Computed values

Compound  Symmetry  System  Method  Remark  Result
nickel titanium oxide (NiTi$_2$O$_5$)  C2/c  -  HSE06, on the structure from r²SCAN, of the electrons alone, at long wavelengths  -  birefringence 0.106; refractive index 2.301
hafnium dioxide  Pa-3  (312)-oriented surface  r2SCAN  perhaps lowered by a distortion  surface energy 1.2 J/m²